DFT results

MgAl2Se4 (I-42m) by LDA => volume 24 Å³/atom
monoclinic ordered PdTeSe₀.₅S₀.₅ (P2₁), neutral sulfur-on-tellurium antisite defect (site 1 of 2), 24-atom cell, μi = μi(pure element) by PET-OMat-S (machine-learned potential) (remark: doubtful: it includes the strain energy of another functional's geometry) => defect formation energy -0.3 eV
triclinic ordered In₀.₅Ga₀.₅P₀.₇₅Sb₀.₂₅ (P1) by vdW-DF3-opt2 (remark: doubtful: the k-points may have missed a band edge, or a crossing of bands) => theoretical gap between filled and empty levels 0.065 eV
Ba3Ru2O7 (I4/mmm) by PBEsol+DMFT => largest lasting moment of a d shell in the paramagnet 1.239 μB, largest instantaneous moment of a d shell 1.854 μB